Q: What does hybrid DFT (HSE06) give for Bi on Si's site next to Te on Si's site in diamond cubic Si in Fd-3m (in its lowest form at each charge) (remark: the pair may not be bound; a charge isn't stable at this strain)?
A: The thermodynamic transition level +3/+1 above the valence band edge for -2% biaxial strain on (001), in the most stable defect orientation is -0.032 eV and the thermodynamic transition level +3/+1 above the valence band edge for +2% biaxial strain on (001), in the most stable defect orientation is -0.062 eV.